DFT results

Within DFT-r2SCAN, AuRbF6 [R-3] is found to have a Rb root mean square displacement (1D RMSD) at 0 K of 0.055 Å, an Au root mean square displacement (1D RMSD) at 0 K of 0.038 Å and a F root mean square displacement (1D RMSD) at 0 K of 0.074 Å.
Zr6FeCl14 [Cmce] was studied in r²SCAN+rVV10, where its Fe root mean square displacement (1D RMSD) at 0 K equals 0.036 Å, its Zr root mean square displacement (1D RMSD) at 0 K equals 0.039 Å and its Cl root mean square displacement (1D RMSD) at 0 K equals 0.059 Å.
Within r²SCAN+rVV10, Mn2Ba3S6 [I4/mmm] is found to have a Ba root mean square displacement (1D RMSD) at 0 K of 0.040 Å, a Mn root mean square displacement (1D RMSD) at 0 K of 0.045 Å and a S root mean square displacement (1D RMSD) at 0 K of 0.057 Å.
Within DFT-r2SCAN, CrTiP [P-62m] is found to have a Ti root mean square displacement (1D RMSD) at 0 K of 0.040 Å, a Cr root mean square displacement (1D RMSD) at 0 K of 0.037 Å and a P root mean square displacement (1D RMSD) at 0 K of 0.042 Å.